DFT results

| formula | symmetry | method | density of states N(E) averaged over approximately E$_F$ ± 0.2 eV [states/eV per atom] | Voigt–Reuss–Hill shear modulus [GPa] | Hill-averaged Young's modulus [GPa] | C$_{11}$ [GPa] | C$_{12}$ [GPa] | C$_{13}$ [GPa] |
|---|---|---|---|---|---|---|---|---|
| CaHfCu4Al2 | P-6m2 | PBEsol | 0.459 | 49.62 | 125.0 | 194.7 | 71.84 | 47.04 |